With r²SCAN, we obtain for N substituting for C (next to 2 Hf, 1 Mo and 3 Zr) in HfZr2MoC4 [P-1] (1 in 16) a lattice constant a of 3.241 Å, a lattice constant b of 5.617 Å, a lattice constant c of 5.622 Å, a mean distance from the doped site to its 6 nearest neighbours of 2.322 Å and a change in volume per atom of -0.235 %. With mBEEF, we obtain for the (101) surface of Ti3Fe2Ga [P4/mmm] (8.3 Å film) a density of states within about 0.2 eV of the Fermi level of 0.588 states/eV per atom.